Calculations on a surface O atom (bonded to 5 Al; 2.2 Å below the adsorbate-free surface's top heavy atom; one of 3 alike) beside intact adsorbed hexafluorobutadiene on clean α-Al₂O₃(0001) (0.73 nm⁻² coverage) with HSE06 ΔSCF on r2SCAN+rVV10 geometries (remark: its lab check passed, but had no case like this) yield a core-level O 1s binding energy (from the vacuum level of the adsorbate-free surface, calibrated to one measured line) of 535.72 eV and a core-level O 1s binding-energy shift (relative to the substrate's own line) of 0.48 eV. Calculations on a surface O atom (bonded to Si, and to Si of the adsorbate; 0.4 Å below the adsorbate-free surface's top heavy atom) beside the adsorbed product of the step O-H* + SiMe2(NMe2)2 → O-SiMe2(NMe2)* + HNMe2 on amorphous SiO₂ surface at a coverage of 4.1 OH per nm² (0.69 nm⁻² coverage) with HSE06 ΔSCF on r2SCAN+rVV10 geometries (remark: its lab check passed, but had no case like this; one small patch, and a learned potential made the glass; the surface is metastable, as it has a lower form; the product may have lower forms) yield a core-level O 1s binding energy (from the vacuum level of the adsorbate-free surface, calibrated to one measured line) of 537.87 eV and a core-level O 1s binding-energy shift (relative to the substrate's own line) of -0.30 eV. With PBEsol ΔSCF on r2SCAN+rVV10 geometries, we obtain for a surface O atom (bonded to H and 2 Hf; 0.3 Å below the adsorbate-free surface's top heavy atom) beside the adsorbed product of the step O-H* + Hf(OtBu)4 → O-Hf(OtBu)3* + tBuOH on hydroxylated m-HfO₂(1̄11) slab with 2.3 singly coordinated and 2.3 bridge-bonded OH groups per nm² of surface (0.76 nm⁻² coverage) (remark: its lab check passed, but had no case like this; the product may have lower forms) a core-level O 1s binding energy (from the vacuum level of the adsorbate-free surface, calibrated to one measured line) of 536.28 eV and a core-level O 1s binding-energy shift (relative to the substrate's own line) of 0.93 eV.